DFT results

Calculations on MgCuGa2 intermetallic (P4/mmm, tetragonal) with DFT-r2SCAN yield an energy of formation of -0.06 eV per atom.